| formula | case | method | remark | result |
|---|---|---|---|---|
| monoclinic Ga2O3 | H_i–Ca_Ga center, defect charge +1, S = 1/2, Ga position (6 × O, d_avg = 2.00 Å), ~C1 point symmetry | hybrid DFT (HSE06) | - | net unpaired spin on all calcium atoms combined 0.00 electrons; net unpaired spin on all gallium atoms combined -0.01 electrons; net unpaired spin on all hydrogen atoms combined 0.00 electrons; net unpaired spin on all oxygen atoms combined 1.02 electrons |
| H_i point defect near the interface of a-La2O3 on a-HfO2 | host a-La2O3, depth from interface 2: 6.3 Å, bonded neighbors: 1 O at q = +1, 4 La at q = -1 | HISS | one site in one model; shallow levels aren't counted; its depth differs with its charge | most stable defect charge state with the Fermi energy at the amorphous La2O3 valence-band edge 1 e; stable defect charge for the Fermi level at the bottom of the conduction band of amorphous La2O3 -1 e |